beta-gallia, Cd-on-Ga substitution ($\mathrm{Cd_{Ga}}$), net charge 0, electron spin 1/2, host Ga site with 6 bonds to O averaging 2.00 Å, symmetry close to C1 by hybrid DFT (HSE06) → total net spin on cadmium atoms 0.10 electrons, total net spin on gallium atoms -0.02 electrons, total net spin on oxygen atoms 0.92 electrons